Simulation summary

formula  symmetry  case  method  magnetic moment [μB per atom]
Al2Ir  I4/mcm  on the lattice of Al2Cu  TPSS  0.09